DFT results

PBEsol+DMFT run on SrAgCrSe₃ (P2₁/m), neutral strontium monovacancy, 24-atom cell finished: largest persistent d-electron local moment in the paramagnet = 3.327 μB, largest unscreened (instantaneous) d-shell local moment = 3.531 μB
PET-OMAD-S (machine-learned potential) run on ZrNbSn₂S₈ (Pm), aluminum at the tin position (site 2 of 2), 1 in 8 (remark: doubtful: it includes the strain energy of another functional's geometry) finished: substitutional energy = -1.14 eV
CHGNet 0.3.0 (machine-learned potential) run on Co₃Si(001) slab (Cmcm), 10.9 Å film finished: surface energy σ = 1.51 J m⁻²
vdW-DF3-opt1 run on Sn₂GeSSe₅ (Cm) (remark: doubtful) finished: me* = 0.30 m₀
GGA-PBEsol run on ordered SrNa₂Se₀.₅S₁.₅ (Cm) finished: computed bandgap = 2.67 eV
r²SCAN run on huanzalaite (MgWO₄), antimony at the tungsten position, 1 in 4 finished: net spin magnetic moment per cell = 1 μB, highest spin magnetic moment among all atomic sites = 0.297 μB
GGA-PBEsol run on Rh₃Ga₅ (P1̄), lead at the gallium position (site 3 of 5), 1 in 20 finished: N(E) within ~0.4 eV of EF = 0.328 states/eV per atom
r²SCAN run on Ba2TaS2Se2 (I4/mmm), (100) surface, 7.2 Å film finished: N(E) within ~0.2 eV of EF = 0.412 states/eV per atom
PET-OMat-S (machine-learned potential) run on TaMoW₂B₂ (Cmmm) finished: formation energy per atom = -0.36 eV/atom
GFN1-xTB (tight binding) run on Ga6NP3As2 (Pm) finished: Debye temperature (elastic) = 339.4 K
r²SCAN run on MgAgCl₃(112̄0) slab (R3̄), 13.0 Å film finished: ionization potential = 7.23 eV
LDA run on Zr₂TiSn₂Se₁₀ (C2/m), neutral titanium-on-zirconium antisite, 30-atom cell, from the pure elements (remark: doubtful: it includes the strain energy of another functional's geometry) finished: formation energy E_f = 0.83 eV